DFT results

When 2H-stacked WSe$_2$ (P63/mmc) in which iron substitutes for 4.17% of the tungsten atoms (impurity density 6.7×10²⁰ cm⁻³) (bulk layered compound, periodically repeated neutral dopant, undoped r2SCAN+rVV10 lattice parameters, site symmetry -6m2, scalar-relativistic) is calculated with LAK on r²SCAN+rVV10 geometries (remark: not checked against measurements; another form is close in energy, and other methods may prefer it), the energy of the conduction valley at 0.25 of the way from K to H relative to the band edge (undoped host) is 0.263 eV and the depth of the valence valley at K below the valence band edge (undoped host) is 0.222 eV. When 2H-WS$_2$:Cl (P63/mmc, 6.25% S-site substitution, [Cl] = 2.3×10²¹ cm⁻³) (bulk van der Waals crystal, ordered neutral dopants, lattice fixed at undoped-host r2SCAN+rVV10 values, 3m site, without spin-orbit coupling) is calculated with LAK on r²SCAN+rVV10 geometries (remark: not checked against measurements; another form is close in energy, and other methods may prefer it; its carriers are neither clearly free nor bound), the energy of the conduction valley at 0.25 of the way from K to H relative to the band edge (undoped host) is 0.162 eV. When 2H-MoSe2 (P63/mmc) with C on 2.08% of the Se sites (6.7×10²⁰ cm⁻³) (bulk layered crystal, periodic array of neutral dopants, at the undoped r2SCAN+rVV10 lattice, no spin-orbit coupling) is calculated with TASK on r²SCAN+rVV10 geometries (remark: not checked against measurements), the energy of the conduction valley at 0.25 of the way from K to H relative to the band edge (undoped host) is 0.033 eV, the change on doping in the energy of the conduction valley at 0.25 of the way from K to H relative to the band edge is -0.020 eV, the depth of the valence valley at K below the valence band edge (undoped host) is 0.329 eV and the change on doping in the depth of the valence valley at K below the valence band edge is -0.147 eV.